Calculated properties

GeNi3 [P63/mmc, No. 194] by r2SCAN => lattice constant a 5.023 Å, lattice constant c 4.040 Å
AuInTe3Zr [P21/m, No. 11], (010) surface plane, 8.1 Å film by PBEsol => computed smallest direct gap 0.759 eV